Simulation summary

[r2SCAN ΔSCF on r2SCAN+rVV10 geometries] α-cristobalite SiO2(101) surface with 2.4 OSi(CH3)3 and 2.4 OH groups per nm², surface Si atom (bonded to O and 2 C, and to O of the adsorbate; 1.2 Å below the adsorbate-free surface's top heavy atom) beside reacted O3 (turned into CH3O3 (with CH3 from the slab, on Si)), 0.61 nm⁻² coverage (remark: its lab check passed, but had no case like this; one of several forms of this termination; other products may be lower): Si 2p3/2 binding energy (referenced to the vacuum level of the adsorbate-free surface, calibrated to one measured line) = 106.51 eV, Si 2p3/2 core-level shift with respect to the substrate line = -1.34 eV, Si 2p3/2 BE shift from the substrate line (initial-state part only) = -1.14 eV, Si 2p3/2 final-state shift vs. the substrate line = -0.20 eV